Simulation summary

r2SCAN+rVV10 predicts that the etch step *AlF2 + HCl(g) → *AlF2-Cl + H (on 1 O) (HCl splitting its H-Cl bond) on a-Al2O3 with a surface fluorine concentration of 7.2 at./nm² (at a site with one Al that starts bonded to F at 1.65, F at 1.72, O at 1.79 and O at 1.82 Å, 1.11 nm² cell) (remark: one patch of a glass that a learned potential made; one site of one small amorphous model; the surface is metastable, as it has a lower form; charges from the smooth valence density) has a QTAIM charge of the reacting O atom in the transition state of -1.59 e, a QTAIM charge of the reacting Al atom in the transition state of 2.51 e, a QTAIM charge of the reacting Cl atom in the transition state of -0.48 e and a QTAIM charge of the reacting H atom in the transition state of 0.43 e.

r2SCAN+rVV10 gives the reaction MoO2Cl2 → MoOCl2* + O* at a full inhibitor layer of butylamine (bound by BuNH2 → C4H10N* + ½ H2; 5.9 per nm²), less one molecule per cell, on clean Mo(110) surface (1.54 nm² cell) a q_Bader of the reacting O atom at the transition state of -1.11 e.

r2SCAN+rVV10 gives the reaction Mo(CO)6 → Mo(CO)5* + CO at a full inhibitor layer of CF3COOH (bound by CF3COOH + OH* → C2O2F3* + H2O; 3.4 per nm²) on amorphous SiO2 with 4.1 OH per nm² (1.45 nm² cell) (remark: an unconfirmed saddle; one patch of a glass that a learned potential made; the slab has a lower form) a q_Bader of the reacting O atom at the transition state of -1.67 e, a q_Bader of the reacting Mo atom at the transition state of 1.41 e and a q_Bader of the reacting C atom at the transition state of 1.21 e.

r2SCAN+rVV10 predicts that the reaction O-[C6H11]* + Ru(EtCp)2 → O-Ru(EtCp)* + [C6H11]EtCp (Ru(EtCp)2 = bis(ethylcyclopentadienyl)ruthenium) at a full inhibitor layer of 3-hexyne (bound by hexyne + H* → C6H11*; 2.5 per nm²), less one molecule per cell, on OH-terminated amorphous HfO2 (6.7 OH nm⁻²) (1.19 nm² cell) (remark: one patch of a glass that a learned potential made) has a q_Bader of the reacting O atom at the transition state of -1.21 e and a q_Bader of the reacting Ru atom at the transition state of 0.78 e.

r2SCAN+rVV10 gives the reaction Ru(acac)2(CO)2 → Ru(acac)2(CO)* + CO (Ru(acac)2(CO)2 = bis(acetylacetonato)dicarbonylruthenium) on Cu2O(100) with 5.6 bridging OH per nm² (a model of copper's native oxide) (1.43 nm² cell) a q_Bader of the reacting O atom at the transition state of -1.19 e, a q_Bader of the reacting Ru atom at the transition state of 1.36 e and a q_Bader of the reacting C atom at the transition state of 1.00 e.

r2SCAN+rVV10 gives the reaction OH* + aniline → NHPh* + H2O on amorphous MoO3, OH coverage 4.1 nm⁻² (native MoOx model) (1.46 nm² cell) (remark: one patch of a glass that a learned potential made) a q_Bader of the reacting O atom at the transition state of -1.22 e, a q_Bader of the reacting Mo atom at the transition state of 2.67 e, a q_Bader of the reacting N atom at the transition state of -1.23 e and a q_Bader of the reacting H atom at the transition state of 0.59 e.

r2SCAN+rVV10 predicts that the reaction O-H* + Ru(EtCp)(dmpd) → O-Ru(dmpd)* + EtCpH (Ru(EtCp)(dmpd) = (2,4-dimethylpentadienyl)(ethylcyclopentadienyl)ruthenium) on β-Si3N4(0001) surface with OH and NH densities of 6.0 and 6.0 nm⁻², respectively (1.50 nm² cell) (remark: the slab has a lower form) has a q_Bader of the reacting O atom at the transition state of -1.56 e, a q_Bader of the reacting H atom at the transition state of 0.14 e and a q_Bader of the reacting Ru atom at the transition state of 0.83 e.

r2SCAN+rVV10 predicts that the reaction [C2F3O2]* + Ru(tmm)(CO)3 → [C2F3O2]Ru(tmm)(CO)2* + CO (Ru(tmm)(CO)3 = tricarbonyl(trimethylenemethane)ruthenium) at a full inhibitor layer of CF3COOH (bound by CF3COOH → C2O2F3* + ½ H2; 6.1 per nm²) on bare Cu(111) (1.48 nm² cell) (remark: a spectator ligand has slipped on or left its metal) has a q_Bader of the reacting O atom at the transition state of -1.20 e, a q_Bader of the reacting Ru atom at the transition state of 1.00 e and a q_Bader of the reacting C atom at the transition state of 1.21 e.

r2SCAN+rVV10 predicts that the reaction O-H* + Hf(NMe2)4 → O-Hf(NMe2)3* + HNMe2 (Hf(NMe2)4 = tetrakis(dimethylamido)hafnium) at a full inhibitor layer of (dimethylamino)trimethylsilane (bound by SiMe3(NMe2) + H* → SiC3H9* + C2H7N; 3.4 per nm²), less one molecule per cell, on OH-terminated amorphous TiO2 (4.1 OH nm⁻²) (1.46 nm² cell) (remark: one patch of a glass that a learned potential made) has a q_Bader of the reacting O atom at the transition state of -1.19 e, a q_Bader of the reacting H atom at the transition state of 0.58 e, a q_Bader of the reacting Hf atom at the transition state of 2.41 e and a q_Bader of the reacting N atom at the transition state of -1.26 e.

r2SCAN+rVV10 predicts that the reaction O-H* + Ru(EtCp)2 → O-Ru(EtCp)* + EtCpH (Ru(EtCp)2 = bis(ethylcyclopentadienyl)ruthenium) at a full inhibitor layer of (dimethylamino)trimethylsilane (bound by SiMe3(NMe2) + H* → SiC3H9* + C2H7N; 2.5 per nm²), less one molecule per cell, on amorphous RuO2 film on Ru(0001) bearing 3.8 OH/nm² (model of the native oxide on Ru) (1.57 nm² cell) (remark: an unconfirmed saddle; its electronic state is in doubt; one patch of a glass that a learned potential made) has a q_Bader of the reacting O atom at the transition state of -0.95 e, a q_Bader of the reacting H atom at the transition state of 0.38 e, a q_Bader of the reacting Ru atom at the transition state of 0.92 e and a q_Bader of the reacting C atom at the transition state of -0.14 e.

r2SCAN+rVV10 gives the reaction O-H* + O-Ta(NMe2)4* → (O)2Ta(NMe2)3* + HNMe2 (later ligand exchange; following O-H* + Ta(NMe2)5 → O-Ta(NMe2)4* + HNMe2; the grafted Ta is bonded to two O of the surface) on amorphous InGaZnO4 with 6.9 OH per nm² (1.16 nm² cell) (remark: one patch of a glass that a learned potential made) a Bader charge of reacting O (TS) of -1.26 e, a Bader charge of reacting Ga (TS) of 1.90 e, a Bader charge of reacting H (TS) of 0.58 e, a Bader charge of reacting Ta (TS) of 2.78 e and a Bader charge of reacting N (TS) of -1.21 e.

r2SCAN+rVV10 predicts that the reaction O-H* + SiCl4 → O-SiCl3* + HCl (first ligand exchange) on hydroxylated monoclinic-phase ZrO2 (-111), bridging OH site density 4.5 per nm² (1.33 nm² cell) (remark: the saddle covers only part of the step) has a Bader charge of reacting O (TS) of -1.44 e, a Bader charge of reacting H (TS) of 0.62 e, a Bader charge of reacting Si (TS) of 3.05 e and a Bader charge of reacting Cl (TS) of -0.71 e.

r2SCAN+rVV10 gives the reaction [C4H7O]* + Ru(chd)(CO)3 → [C4H7O]Ru(chd)(CO)2* + CO (Ru(chd)(CO)3 = tricarbonyl(1,3-cyclohexadiene)ruthenium) at a full inhibitor layer of butanal (bound by butanal → C4H7O* + ½ H2; 3.8 per nm²) on clean Ru(0001) surface (1.57 nm² cell) (remark: an unconfirmed saddle) a q_Bader of the reacting O atom at the transition state of -1.21 e, a q_Bader of the reacting Ru atom at the transition state of 0.83 e and a q_Bader of the reacting C atom at the transition state of 1.12 e.

r2SCAN+rVV10 gives the reaction OH* + EtSH → SEt* + H2O (surface group's replacement) on hydroxylated bixbyite In2O3(111) with 3.4 bridging OH/nm² (1.78 nm² cell) (remark: the saddle covers only a later part of the step) a Bader charge of reacting O (TS) of -1.24 e, a Bader charge of reacting S (TS) of -0.60 e and a Bader charge of reacting H (TS) of 0.59 e.

r2SCAN+rVV10 predicts that the reaction [C4H9O3P]H* + RuCp2 → [C4H9O3P]Ru(C5H5)* + CpH (RuCp2 = bis(cyclopentadienyl)ruthenium) at a full inhibitor layer of butylphosphonic acid (bound by BuPO3H2 → PC4H10O3* + ½ H2; 5.6 per nm²), less one molecule per cell, on bare TiN(100) surface (1.78 nm² cell) has a q_Bader of the reacting O atom at the transition state of -1.48 e, a q_Bader of the reacting H atom at the transition state of 0.40 e, a q_Bader of the reacting Ru atom at the transition state of 0.70 e and a q_Bader of the reacting C atom at the transition state of -0.24 e.